DFT results

Calculations on tetrakis(dimethylamido)hafnium adsorbed on a full inhibitor layer of ethanol (bound by EtOH → C2H5O* + ½ H2; 5.9 per nm²) on clean Mo(110) surface (1.54 nm² surface unit cell) with r2SCAN+rVV10 yield a shortest Hf–H distance between the molecule and an inhibitor (Hf in the molecule, H in the inhibitor) of 3.30 Å, a z-position of the precursor Hf relative to the top heavy atom of the undisturbed layer of 3.4 Å and a net charge of the adsorbed molecule by Bader charge analysis of 0.01 e. With r2SCAN+rVV10, we obtain for a C atom (in C4H12NSi; bonded to 3 H and C; one of 3 alike) of the adsorbed product of the step O-H* + SiH2(NHtBu)2 → O-SiH2(NHtBu)* + tBuNH2 on hydroxylated α-cristobalite SiO2(101) (single silanols, 4.9 OH/nm²) (adsorbate coverage of 0.61 per nm²) (remark: the product may have lower forms) a carbon–hydrogen bond length of 1.09 Å, a bonded C–C distance of 1.53 Å and a height h above the top non-H atom of the adsorbate-free slab of 3.5 Å. Calculations on selenium on the oxygen site in baddeleyite-type hafnium(IV) oxide (3-fold Hf-coordinated O site, mean distance 2.08 Å, total magnetic moment 0 μB for q = 0 and 1 μB for q = -1) with HISS (remark: the host also self-traps holes; such values missed their lab check) yield an emission FWHM at 0 K for hole capture in charge state -1 of 0.52 eV. With PBEsol ΔSCF on r2SCAN+rVV10 geometries, we obtain for a Ga atom (in C2H6Ga; bonded to 2 C, and to 2 O of the surface) of reacted GaMe3 (split into C2H6Ga (on O) and CH3 (on Ga)) on amorphous InGaZnO4 with 6.9 OH per nm² (coverage 0.86 per nm²) (remark: its lab check passed, but had no case like this; one small patch, and a learned potential made the glass; the surface is metastable, as it has a lower form; its calibration, in a metal, may not carry over; other products may be lower) a Ga 2p3/2 BE (vs. E_vac of the adsorbate-free surface, one-point calibration to experiment) of 1121.63 eV. Calculations on gaseous P2 (name: diphosphorus) with binary-encounter-Bethe (BEB) theory on Hartree-Fock orbitals with an ωB97M-V threshold (remark: not checked against measurements) yield a Maxwellian electron-impact ionization rate coefficient at T_e = 2 eV of 3.5e-16 m³/s, a Maxwellian electron-impact ionization rate coefficient at T_e = 3 eV of 2.6e-15 m³/s, a Maxwellian electron-impact ionization rate coefficient at T_e = 5 eV of 1.5e-14 m³/s and a Maxwellian electron-impact ionization rate coefficient at T_e = 10 eV of 6.7e-14 m³/s. Calculations on the reaction Si-Si + H2 → Si-H + H-Si of one molecule with one Si-Si bond in amorphous Si40C44H60 (SiC:H, [H] = 42 at.%) (one 2.4 Å bond screened for low saddle-point energy, nearest neighbours 3 C plus 1 Si for the attacked Si and 3 C plus 1 Si for the leaving Si, whose remaining bonds lie 96°, 101° and 118° from this one) with r2SCAN on r2SCAN+rVV10 geometries (remark: not checked against measurements; the glass is a bond-switching model) yield an initial-state energy (molecule next to the bond) referenced to the free gas and the bare glass of -0.01 eV. Calculations on wz-Zn0.67Mg0.33O with Y and compensating vacancies on 4.17% and 2.08% of the cation lattice sites, respectively (fully relaxed, one Zn29Mg16Y2O48 SQS, lowest unconstrained polarization switching pathway found for 48 f.u.) with LDA (remark: not checked against measurements) yield a ΔE_sw (switching barrier) of 28.7 meV per formula unit. Calculations on cyclo[C(CH(CH2)2)CCHC(CH3)(O)CCH]* + O* → cyclo[C(CH(CH)(CH2))CCHC(CH3)(O)CCH]* + OH* on Ru(10-15) with r2SCAN+rVV10//rev-vdW-DF2 (remark: not checked against measurements) yield a surface reaction energy ΔE, each adsorbate in its own cell of 0.00 eV.